SOGGA11 predicts that Zn$_2$SnGeAs$_4$ (I$\bar{4}$, no. 82) has a v$_L$ (polycrystal) of 4.373 km/s, a speed of sound (shear waves, polycrystal) of 2.273 km/s and a θ$_D$ from elastic constants of 262.4 K. DFT (r2SCAN) gives intermetallic WNi$_4$ (C2/m, no. 12) a v$_L$ (polycrystal) of 5.053 km/s, a speed of sound (shear waves, polycrystal) of 2.236 km/s and a θ$_D$ from elastic constants of 328.7 K. DFT-PBEsol gives intermetallic Fe$_3$Ni$_4$ (Immm, no. 71) a v$_L$ (polycrystal) of 6.254 km/s, a speed of sound (shear waves, polycrystal) of 3.377 km/s and a θ$_D$ from elastic constants of 509.0 K. DFT-PBEsol gives intermetallic Hf$_2$NbIr$_9$ (P$\bar{3}$m1, no. 164) a v$_L$ (polycrystal) of 5.315 km/s, a speed of sound (shear waves, polycrystal) of 3.051 km/s and a θ$_D$ from elastic constants of 409.8 K. DFT (r2SCAN) gives intermetallic TaTiFe (Imma, no. 74) a v$_L$ (polycrystal) of 5.111 km/s, a speed of sound (shear waves, polycrystal) of 2.756 km/s and a θ$_D$ from elastic constants of 371.2 K. GAM gives Zr4Rh4Sb3As (P-43m) a v$_L$ (polycrystal) of 5.029 km/s, a speed of sound (shear waves, polycrystal) of 2.730 km/s and a θ$_D$ from elastic constants of 330.6 K. SevenNet-l3i5 (machine-learned potential) predicts that intermetallic NiSn$_2$ (Fm$\bar{3}$m, no. 225) has a v$_L$ (polycrystal) of 3.575 km/s, a speed of sound (shear waves, polycrystal) of 1.513 km/s and a θ$_D$ from elastic constants of 184.8 K. PET-OMAD-S (machine-learned potential) predicts that intermetallic ZrRhCuIn (F$\bar{4}$3m, no. 216) has a v$_L$ (polycrystal) of 4.605 km/s, a speed of sound (shear waves, polycrystal) of 2.019 km/s and a θ$_D$ from elastic constants of 267.2 K. DFT-PBEsol predicts that the zirconium tantalum niobium nitride Zr$_2$TaNb$_3$N$_2$ (Imma, no. 74) has a v$_L$ (polycrystal) of 5.755 km/s, a speed of sound (shear waves, polycrystal) of 2.809 km/s and a θ$_D$ from elastic constants of 380.9 K. DFT (r2SCAN) predicts that Rb$_2$KNaPb$_4$Sb$_4$ (Cm, no. 8) has a v$_L$ (polycrystal) of 2.506 km/s, a speed of sound (shear waves, polycrystal) of 1.421 km/s and a θ$_D$ from elastic constants of 139.5 K. DFT (r2SCAN) gives EuMgAl3 (F222) a v$_L$ (polycrystal) of 5.361 km/s, a speed of sound (shear waves, polycrystal) of 3.306 km/s and a θ$_D$ from elastic constants of 385.2 K. PET-OMat-S (machine-learned potential) predicts that the titanium manganese selenide Ti$_4$MnSe$_8$ (F$\bar{4}$3m, no. 216) has a v$_L$ (polycrystal) of 3.675 km/s, a speed of sound (shear waves, polycrystal) of 1.736 km/s and a θ$_D$ from elastic constants of 205.0 K. DFT-PBEsol gives the rubidium copper bismuth antimonide Rb$_5$CuBiSb (R3m, no. 160) a v$_L$ (polycrystal) of 2.201 km/s, a speed of sound (shear waves, polycrystal) of 1.055 km/s and a θ$_D$ from elastic constants of 103.5 K. MACE-MPA-0+D3(BJ) (machine-learned potential) gives In$_5$Ga$_3$P$_4$As$_4$ (Cm, no. 8) a v$_L$ (polycrystal) of 4.591 km/s, a speed of sound (shear waves, polycrystal) of 2.399 km/s and a θ$_D$ from elastic constants of 273.1 K. DFT (LDA) gives Sr$_3$NBi (Pm$\bar{3}$m, no. 221) a v$_L$ (polycrystal) of 4.302 km/s, a speed of sound (shear waves, polycrystal) of 2.684 km/s and a θ$_D$ from elastic constants of 294.8 K. PET-OMAD-S (machine-learned potential) predicts that Al$_2$Ga$_4$P$_5$As (P1, no. 1) has a v$_L$ (polycrystal) of 5.952 km/s, a speed of sound (shear waves, polycrystal) of 3.367 km/s and a θ$_D$ from elastic constants of 406.6 K. DFT-PBEsol gives ZrTi3B2 (Cm) a v$_L$ (polycrystal) of 7.175 km/s, a speed of sound (shear waves, polycrystal) of 4.137 km/s and a θ$_D$ from elastic constants of 572.6 K. SevenNet-0 (machine-learned potential) predicts that rock salt barium monoxide has a v$_L$ (polycrystal) of 4.378 km/s, a speed of sound (shear waves, polycrystal) of 2.328 km/s and a θ$_D$ from elastic constants of 276.3 K. Experimentally, BaO (Fm-3m) has a longitudinal speed of sound of 4.489 km/s (rock salt, 280 K, adiabatic, Hill average of single-crystal constants, ultrasonic pulse), a transverse speed of sound of 2.436 km/s (rock salt, single crystal, 298 K, Hill average from single-crystal constants, ultrasonic pulse) and a Debye temperature of 296.4 K (rock salt, 280 K, from elastic constants, Hill average of single-crystal constants). PET-OMat-S (machine-learned potential) predicts that the magnesium rhodium antimonide MgRhSb (F$\bar{4}$3m, no. 216) has a v$_L$ (polycrystal) of 4.463 km/s, a speed of sound (shear waves, polycrystal) of 2.199 km/s and a θ$_D$ from elastic constants of 269.2 K. DFT (r2SCAN) predicts that GaAl$_3$AsPSb$_2$ (Cm, no. 8) has a v$_L$ (polycrystal) of 5.375 km/s, a speed of sound (shear waves, polycrystal) of 3.104 km/s and a θ$_D$ from elastic constants of 349.6 K. DFT (r2SCAN) predicts that intermetallic FePt$_2$Ga (I4/mmm, no. 139) has a v$_L$ (polycrystal) of 4.485 km/s, a speed of sound (shear waves, polycrystal) of 2.152 km/s and a θ$_D$ from elastic constants of 297.1 K. DFT-PBEsol predicts that Zr$_2$TeSe$_3$ (Cm, no. 8) has a v$_L$ (polycrystal) of 4.346 km/s, a speed of sound (shear waves, polycrystal) of 2.295 km/s and a θ$_D$ from elastic constants of 273.0 K. hybrid DFT (HSE06) gives the yttrium scandium carbide Y$_3$Sc$_3$C$_2$ (C2, no. 5) a v$_L$ (polycrystal) of 5.498 km/s, a speed of sound (shear waves, polycrystal) of 3.238 km/s and a θ$_D$ from elastic constants of 378.2 K. DFT-PBEsol predicts that intermetallic CoPdNi$_2$ (P4/mmm, no. 123) has a v$_L$ (polycrystal) of 5.891 km/s, a speed of sound (shear waves, polycrystal) of 3.098 km/s and a θ$_D$ from elastic constants of 456.5 K.